rock-salt CTi, substitutional zirconium impurity at the titanium site (Zr_Ti), 1 out of 16
functional: DFT-PBE
density of states within about 0.4 eV of the Fermi energy: 0.159 states/eV per atom

W3MoS8 in Imm2
functional: DFT (LDA)
remark: doubtful: it includes the strain energy of another functional's geometry
enthalpy of formation: -1.13 eV/atom

O4SiTi in I4_1md
functional: MACE-MPA-0 (machine-learned potential)
bulk modulus K: 244 GPa

CuAuSn in I4/mmm, (001) surface, 6.4 Å film
functional: DFT (LDA)
remark: doubtful
density of states within about 0.2 eV of the Fermi energy: 0.354 states/eV per atom